{"compound": "CaGeSe2", "space_group": "Pm", "method": "PBEsol, quasi-harmonic to first order", "Grüneisen γ (PBEsol, 300 K)": 0.98, "PBEsol temperature derivative of pressure at constant volume at 300 K [MPa/K]": 1.60}